Formula & Space group & Theory & Absorption cross section per unit volume of a small sphere in water from 400 to 700 nm [μm²/μm³] & Absorption cross section per unit volume of a small sphere in water from 700 to 1350 nm [μm²/μm³] \\
\hline
Hf$_3$Mn$_2$Ni & P4/mmm & r²SCAN & 11 & 4.7 \\
Cu$_4$InTi$_3$ & P4/mmm & r²SCAN & 18 & 6.2 \\